[PBEsol with the coupling to phonons] LaNiPt4 [P-6m2]: Sommerfeld coefficient γ = 13.60 mJ/(mol K²)
[PBEsol with the coupling to phonons] cubic PbLa₂Li [Fm3̄m, cubic]: Sommerfeld coefficient γ = 12.73 mJ/(mol K²)